1. ruthenium monoaluminide (Pm-3m), freestanding (110) thin film (t = 1.9 nm), 9 atomic planes, ordered array of 7.9 N adatoms per nm² on the upper surface: PBEsol on rescaled r2SCAN geometries DOS at EF per conductor atom 0.897 states/(eV atom)
2. amorphous In-Ga-Zn oxide (In:Ga:Zn = 10:1:1), Ga atom (with a share of the trapped electrons; neighbours O at 1.82, 1.89 and 1.89 Å; nearest metal In at 3.05 Å; 1.81 Å from the defect) at an O vacancy (charge 0; the missing O was bonded to 2 In and 1 Ga; nearest metals Ga at 1.8 Å, In at 2.1 Å, In at 2.6 Å, In at 3.1 Å and In at 3.2 Å): r2SCAN (remark: such values missed their lab check; a learned potential made the glass; it may ionize in a larger cell) NQCC C_Q for Ga-71 -10.3 MHz, EFG asymmetry parameter η 0.25
3. amorphous ternary oxide containing indium and gallium in a mole ratio of 3 to 1, In atom (bonded to 5 O at 2.08 to 2.24 Å), defect-free, melt-quenched sample 1: r2SCAN with semicore states (remark: such values missed their lab check, which had only other elements; a learned potential made the glass) QCC C_Q for In-115 -256 MHz
4. bare Co(0001), surface Co atom (bonded to 9 Co, and to O of the adsorbate; 0.2 Å above the adsorbate-free surface's top heavy atom) beside intact adsorbed iPrOH, coverage 1.19 per nm²: r2SCAN ΔSCF on r2SCAN+rVV10 geometries (remark: about the mean of a spin-split line) EB(Co 2p3/2) − EB(substrate Co 2p3/2) -0.10 eV, Co 2p3/2 initial-state shift vs. the substrate line -0.17 eV, Co 2p3/2 XPS shift due to final-state effects, measured from the substrate's own peak 0.07 eV
5. clean Si0.75Ge0.25(001)-(2×1), coherently strained to the Si lattice constant (−1.0%), reaction P (adatom) + Si (top layer) → P (top layer) + Si (adatom) (an adatom's exchange into the top layer), periodic surface cell, 2.36 nm²: transition-state theory on r2SCAN+rVV10 (remark: not checked against measurements; one random arrangement of the alloy) log k (base 10, s⁻¹), 400 °C 4.4, log k (base 10, s⁻¹), 600 °C 6.5, log k (base 10, s⁻¹), 800 °C 7.8, log k (base 10, s⁻¹), 1000 °C 8.7
6. unsupported (111) nanosheet comprising 5 cationic layers of orthorhombic Pca21-HfO2, clean slab at -1.5% equibiaxial strain, polar axis along [001]: one-shot HSE06 on r2SCAN+rVV10 orbitals and geometries (remark: not checked against measurements; the k-mesh can miss a band edge) bulk-based EA of the positively polarized surface 0.77 eV, χ (bulk CBM, P⁻ surface) 3.22 eV
7. Si(001)-2×1 with adsorbed H on all spectator sites, band of the antisymmetric Ge-H stretch of GeH3 bonded to Ge (2 modes per cell) at the reacting site after the step GeH4(g) → GeH3* + H* (at the two atoms of one dimer (bare Si and bare Ge)), supercell cross-section 2.4 nm²: rev-vdW-DF2 (remark: not checked against measurements; the product may have lower forms) out-of-plane IR intensity per cell 14 km/mol
8. amorphous In-Zn oxide (In:Zn = 1:1), Zn atom (bonded to 5 O; 3.87 Å from the defect) at an O vacancy (charge 0; the missing O was bonded to 1 In and 3 Zn; nearest metals In at 1.7 Å, Zn at 1.7 Å, Zn at 1.7 Å, Zn at 2.6 Å and Zn at 3.3 Å): r2SCAN (remark: not checked against measurements; a learned potential made the glass; with the core hole its sign may differ) initial-state Zn 1s core-level binding energy shift relative to the Zn average in the defect-free film -0.34 eV, Zn 1s binding energy shift in the initial-state approximation, relative to the same atom without the defect 0.03 eV
9. β-Si3N4(0001) (NH2: 6.0 nm⁻², NH: 6.0 nm⁻²), band of the twist of NH2 bonded to Hf and Si (one mode per cell) at the reacting site after the step N-H* + Hf(NMe2)4 → N-Hf(NMe2)3* + HNMe2, supercell cross-section 1.5 nm²: r2SCAN+rVV10 (remark: not checked against measurements; the product may have lower forms) out-of-plane IR intensity per cell 2.0 km/mol
10. InGaZnO4 with an amorphous structure, O atom (bonded to 3 In and 1 Ga; 3.79 Å from the defect) at interstitial H (charge -1; as a hydroxyl; nearest metals Zn at 2.3 Å, Ga at 2.5 Å, Zn at 2.8 Å, Ga at 2.9 Å and Ga at 3.2 Å): r2SCAN (remark: not checked against measurements; a learned potential made the glass; it may ionize in a larger cell; metals trap two of the electrons, and in HSE06 such forms are almost never as stable as charge +1; includes a lasting rearrangement of the glass; without the cell's charged background, about 0.2 eV higher per unit of positive charge; with the core hole its sign may differ) initial-state O 1s core-level binding energy shift relative to the O average in the defect-free film -0.07 eV, O 1s binding energy shift in the initial-state approximation, relative to the same atom without the defect -0.27 eV
11. clean (10-10) surface of GaN, reaction GaCl3(g) → GaCl2* + Cl* (dissociative adsorption; GaCl2 goes to the N atom and Cl to the Ga atom) at two bonded surface atoms (bare Ga and bare N), periodic surface cell, 1.32 nm²: RPBE//r2SCAN+rVV10 (remark: not checked against measurements) precursor-state adsorption energy before reaction (negative = bound) -1.78 eV
12. clean TiN(100), reaction W(CO)6 → W(CO)5* + CO* at a full inhibitor layer of butanethiol (bound by BuSH → C4H9S* + ½ H2; 5.6 per nm²), simulation cell cross-section 1.78 nm²: rev-vdW-DF2//r2SCAN+rVV10 (remark: not checked against measurements; from a constrained structure, not a true saddle; the inhibitors move aside, over an unknown barrier; the reference layer relaxed to a lower form) apparent barrier (transition state vs. separated reactants) 5.62 eV, ΔETS, inhibited minus uninhibited surface, each at its best site 6.23 eV
13. amorphous SiO2 surface with an OH density of 4.1 nm⁻², reaction [C3H8Si]H* + RuO4 → [C3H8Si]ORuO2(OH)* at a full inhibitor layer of (dimethylamino)trimethylsilane (bound by SiMe3(NMe2) + H* → SiC3H9* + C2H7N; 2.8 per nm²), less one molecule per cell,, supercell area 1.45 nm², p_gas = 10 Pa: transition-state theory on HSE06-D3(BJ)//r2SCAN+rVV10 (remark: not checked against measurements; one patch of a glass that a learned potential made; the slab has a lower form; with estimated vibrations) lg(r_net / s⁻¹) per site, competing pathways excluded, T = 150 °C -9.1, lg(r_net / s⁻¹) per site, competing pathways excluded, T = 250 °C -7.3, lg(r_net / s⁻¹) per site, competing pathways excluded, T = 350 °C -6.1
14. hafnium zirconate (P2_1), As_Zr center, ordered alloy: r2SCAN with HSE06 band edges (remark: such peaks were too low in GaN; this method missed its lab check on levels) vertical emission energy for radiative electron capture by the +1 state 0.91 eV
15. Au(111) (clean surface), ordered monolayer of the carboxylic acid C19H38O2 (R-COOH → RCOO* + ½ H2, R = octadecyl), packing density 3.92 molecules/nm², 2 per supercell: rev-vdW-DF2 (remark: this kind of calculation missed its lab check; such tilts were far too large; without the herringbone reconstruction) mean θ_tilt (tail axis to surface normal) 50 degrees
16. reaction AlH2(N(CH3)3)* → AlH(N(CH3)3)* + H* on Al3Ta(110): non-spin-polarized r2SCAN+rVV10//rev-vdW-DF2 in VASP (remark: the same calculation in rev-vdW-DF2 missed its lab check; these minima needn't be the lowest) activation barrier of the forward step, referenced to the local minimum just before the saddle point 0.510 eV, activation energy for the back reaction from the local minimum just after the saddle point 0.020 eV